Simulation summary

Pt2NiZn [P4/mmm, No. 123] | DFT-r2SCAN | lattice parameter a: 3.920 Å | c-axis length: 3.520 Å
Cu3PSe4 [Pmn21, No. 31], Bi substitutional on P, 1 in 4 | DFT-r2SCAN | lattice parameter a: 7.779 Å | unit-cell edge length b: 6.747 Å | c-axis length: 6.446 Å | average distance from the impurity site to the 4 nearest atoms: 2.686 Å | volumetric strain based on volume per atom: 3.668 %
Ti2Mo2Ru [I4/mmm] | DFT-r2SCAN | lattice parameter a: 3.109 Å | c-axis length: 15.69 Å | density: 8.511 g/cm³ | mean NN distance: 2.660 Å | closest atom–atom distance: 2.647 Å
ordered Fe5Ga0.5Al2.5 [C2, No. 5] | DFT-r2SCAN | lattice parameter a: 10.41 Å | unit-cell edge length b: 9.304 Å | c-axis length: 4.663 Å
InB4P5 [Cm, No. 8] | DFT-r2SCAN | lattice parameter a: 5.871 Å | unit-cell edge length b: 17.18 Å | c-axis length: 3.341 Å
Hg2Zn5Se7 [Imm2, No. 44], Al substitutional on Hg, 1 in 4 | DFT-r2SCAN | lattice parameter a: 4.111 Å | unit-cell edge length b: 28.74 Å | c-axis length: 5.773 Å | average distance from the impurity site to the 4 nearest atoms: 2.424 Å | volumetric strain based on volume per atom: -0.353 %
ScMnRuSi2 [I-4m2, No. 119] | DFT-r2SCAN | lattice parameter a: 3.880 Å | c-axis length: 10.18 Å
Sn4AsTe7 [P-3m1] | r²SCAN+rVV10 | lattice parameter a: 4.217 Å | c-axis length: 24.19 Å
four-layer hexagonal BaRuO3, Cs substitutional on Ba (site 1 of 2), 1 in 8 | DFT-r2SCAN | lattice parameter a: 5.766 Å | c-axis length: 9.468 Å | average distance from the impurity site to the 12 nearest atoms: 2.950 Å | volumetric strain based on volume per atom: 0.969 %
ordered HgS0.2Se0.2Te0.6 [Cm, No. 8], Cl substitutional on Te (site 3 of 3), 1 in 9 | DFT-PBEsol | lattice parameter a: 7.737 Å | unit-cell edge length b: 4.467 Å | c-axis length: 18.51 Å | average distance from the impurity site to the 4 nearest atoms: 2.998 Å | volumetric strain based on volume per atom: 0.237 %
PdNi4Cu3 [P2/c, No. 13], Ag substitutional on Pd, 1 in 4 | DFT-r2SCAN | lattice parameter a: 4.357 Å | unit-cell edge length b: 5.145 Å | c-axis length: 8.383 Å | average distance from the impurity site to the 12 nearest atoms: 2.580 Å | volumetric strain based on volume per atom: 0.470 %
ZrSn3S8 [P-3m1], Se substituting for S (site 4 of 4), 1 in 24 | r²SCAN+D3(BJ) | lattice parameter a: 3.668 Å | c-axis length: 23.69 Å | average distance from the impurity site to the 3 nearest atoms: 2.679 Å | volumetric strain based on volume per atom: 0.595 %